Simulation summary

the reaction Zn(C2H5)2* → Zn(C2H5)* + C2H5* on Mo(110) precovered with 3.6 C2H5 per nm², 1.12 nm² cell; rev-vdW-DF2 (remark: this method missed its lab check on clean surfaces' barriers; the layer rearranges into a higher form than its reference, and a lower one may exist; an adsorbed state may be short-lived); intrinsic activation energy of the surface step, from the adsorbed reactant 0.04 eV